| crystal | space group | system | experiment | functional | calculated VBM–CBM gap [eV] |
|---|---|---|---|---|---|
| rhombohedral indium gallium oxide (InGaO₃) | R3̄, No. 148 | - | InGaO3 (β-Ga2O3 type, C2/m): band gap 3.3 eV (approximate) | GLLB-SC | 3.7 |
| rhombohedral titanium ruthenium iron oxide (Ti₂RuFeO₆) | R3, No. 146 | at 3 GPa | - | AM05 | 0.5 |
| orthorhombic sodium thallium zinc fluoride (NaTlZn₂F₆) | Pmm2, No. 25 | at 7.5 GPa | - | HSE06@PBE | 5.3 |
| rhombohedral indium gallium aluminum oxide (In₂GaAlO₆) | R3, No. 146 | - | - | HSE06@PBE | 3.4 |
| h-boron nitride | - | uniaxial strain ∥ [11̄00]: +1.6%, transverse dimensions constant | unstrained BN (h-BN, P63/mmc): band gap 5.9 eV (approximate) | DFT (r2SCAN) | 4.1 |
| monoclinic tin platinum selenide (SnPtSe₄) | P2/m, No. 10 | - | - | PBE+D3(BJ) | 0.0 |
| SrSnSe2 | P4/mmm | - | - | DFT-PBE | 0.1 |
| orthorhombic GeHfO₈Ti₂ | Pmm2, No. 25 | cell parameters taken from HfZrTi₂O₈ | - | DFT-PBEsol | 1.3 |